With r2SCAN+rVV10, we obtain for the reaction O-Si(SiCl3)Cl2* + H2O + NH3 → O-Si(SiCl3)Cl(OH)* + NH3·HCl (co-reactant's ligand exchange; following O-H* + Si2Cl6 → O-Si(SiCl3)Cl2* + HCl; the grafted Si is bonded to one O of the surface; SiCl3 = trichlorosilyl) on (101) surface of α-cristobalite SiO2 with 4.9 Q³ silanols per nm² (simulation box cross-sectional area: 1.63 nm2) (remark: so low a frequency is only rough) a lower bound on the transition state's imaginary frequency of 87 cm-1. With r2SCAN+rVV10, we obtain for the etch step *Zr + *OH + HF(g) + NH3(g) → *Zr-F + H2O(g) + NH3(g) (HF turning OH into H2O, with NH3 as the proton's relay) on hydroxylated monoclinic ZrO2(-111) with 2.3 terminal OH, 2.3 bridging OH and 2.3 H2O per nm² (simulation box with 1.33 nm² in-plane area) (remark: the saddle covers only a later part of the step) a lower bound on the transition state's imaginary frequency of 320 cm-1. With r2SCAN+rVV10, we obtain for the etch step (*Si)2(*SiH)Si• + CF3I(g) → (*Si)2(*SiH)SiI + CF3(g) (the dangling bond taking I from CF3I) on silicon (100) surface in the 2×1 reconstruction with one hydrogen atom at each end of every dimer (simulation box with 1.18 nm² in-plane area) (remark: for a side route, as the step probably has no barrier; so low a frequency is only rough) a lower bound on the transition state's imaginary frequency of 118 cm-1.